Simulation summary

- formation of RhH(SiCl3)Cl3 from RhCl3 and SiHCl3 by gas-phase oxidative addition: ωB97X-D3(BJ) (remark: a ground state's spin is unsure) Hirshfeld charge on the Rh in the first reactant 0.47 e
- PtAl2 (space group Fm-3m), Be on Al's site: RPBE on r²SCAN geometries (remark: not checked against measurements) solution energy (against bulk Be and bulk Al) 1.16 eV
- NiSi (space group Pnma), Ge-C pair (Ge on Si's site and C off-centre on a vacant Ni site), MnP type structure, 96-site supercell, 2.01 Å apart, on lattice sites 2.26 Å apart, sharing 1 host neighbour, C beside 3 Si and 1 Ni: RPBE on rescaled r²SCAN geometries (remark: not checked against measurements; may include binding to the vacancy beside C) binding energy (positive if they attract) -0.017 eV
- F migration toward the Si-terminated (011) face of PtSi from below, axis setting b < a < c, 1.3 F atoms nm⁻², from the most stable site in the 2.37–4.73 Å depth window to that in the 0–2.37 Å window: RPBE on rescaled rev-vdW-DF2 geometries (remark: not checked against measurements) overall barrier (without zero-point energy) 1.18 eV
- clean InAs(110) surface, reaction SiH4(g) → SiH3* + H* (dissociative adsorption; SiH3 goes to the As atom and H to the In atom) at two bonded surface atoms (bare In and bare As), surface cell area 1.57 nm²: HSE06-D3(BJ)//r²SCAN+rVV10 (remark: not checked against measurements) adsorption energy before reaction (negative if bound) -0.43 eV, reaction energy (from the separated reactants to the product) 0.54 eV, reaction energy (from the separated reactants to the product, at the best site found) -0.61 eV
- HfO2/SiO2 on (001) Si0.5Ge0.5 coherently strained to silicon, O atom (bonded to 2 Si at 1.65 to 1.66 Å with an angle of 142°; 2.1 Å from the defect's centre; 0.1 Å into the Si0.5Ge0.5 from the Si0.5Ge0.5/SiO2 interface at the channel's upper face) at a Si dangling bond (backed by one Ge, one O and one Si) with added F (charge 0; 0.2 Å into the Si0.5Ge0.5 from the Si0.5Ge0.5/SiO2 interface at the channel's upper face) in a stack: HSE06 ΔSCF (remark: atoms' shifts narrowly missed their lab check; one small model of the interface; the alloy is an ordered stand-in) core-level O 1s binding-energy shift (relative to the same atom without the defect) 0.17 eV
- wurtzite gallium nitride, Si(Ga)–Fe(Ga) pair, charge +1, spin 5/2, about C1 symmetry, nucleus: N with 3 Ga at 1.94 to 1.96 Å and 1 Fe at 1.96 Å, 1.96 Å from the atom with the most spin: DD-PBE0 on HSE06 geometries isotropic ¹⁴N hyperfine coupling a 5.06 MHz, axial ¹⁴N hyperfine coupling b (A∥ = a + 2b) 1.02 MHz, quadrupole coupling eQVzz/h of ¹⁴N -0.72 MHz, net spin on the atom (in its Voronoi cell) 0.185 electrons
- amorphous InGaZnO_x (In/Ga/Zn molar ratio 10/1/1), Zn atom (bonded to 5 O; to 4 O without the defect; 3.84 Å from the defect) at interstitial H (charge -1; as a hydroxyl; nearest metals In at 2.5 Å, In at 2.6 Å, In at 2.7 Å, In at 2.7 Å and In at 3.0 Å): LAK on r²SCAN geometries (remark: such values missed their lab check; a learned potential made the glass; it may ionize in a larger cell; metals trap two of the electrons, and in HSE06 such forms are almost never as stable as charge +1; includes a lasting rearrangement of the glass) quadrupole coupling C_Q of ⁶⁷Zn -9.6 MHz
- Mo(110) with no preadsorbed species, band of the rock of CH3 bonded to Al and Mo (the higher in wavenumber of 2 such; one mode per cell) at the reacting site after the step AlHMe2 → AlMe2* + H*, 1.1 nm² supercell: GGA-PBEsol (remark: such values missed their lab check in r2SCAN+rVV10; the product may have lower forms) harmonic wavenumber 618 cm-1
- hexagonal La2O3 (space group P-3m1), Al on La's site next to Si on La's site, charge -1, atom: Si with 3 O at 1.72 to 1.79 Å, part of the defect: r²SCAN ΔSCF (remark: such values missed their lab check; the frozen core may make Si's shifts 10 to 20% too large) core-level Si 2p binding-energy shift (relative to Si on La's site at charge +1) -1.61 eV, initial-state part of the Si 2p shift (relative to Si on La's site at charge +1) -1.02 eV, final-state (screening) part of the Si 2p shift (relative to Si on La's site at charge +1) -0.59 eV
- the gas-phase protolysis WBr3Cl2 + HCl → WBr2Cl3 + HBr: transition-state theory with Eckart tunneling on ωB97M-V//ωB97X-D3(BJ) (remark: this method missed its lab check on rates; strong spin-orbit coupling is left out) log10 of the rate constant in cm³ molecule⁻¹ s⁻¹ (100 °C, high-pressure limit) -16.3, log10 of the rate constant in cm³ molecule⁻¹ s⁻¹ (200 °C, high-pressure limit) -15.8, log10 of the rate constant in cm³ molecule⁻¹ s⁻¹ (300 °C, high-pressure limit) -15.4, log10 of the rate constant in cm³ molecule⁻¹ s⁻¹ (400 °C, high-pressure limit) -15.1
- aqueous half-reaction [SnCl2(H2O)4]²⁺ + 2 e⁻ ⇌ [SnCl2(H2O)] + 3 H2O: r²SCAN-D4/SMD//B3LYP-D4 with no outer waters and a literature proton hydration energy (remark: the same calculation in ωB97M-V/SMD missed its lab check; the method's mean absolute error on like measurements is 0.26 V) standard reduction potential vs SHE 0.81 V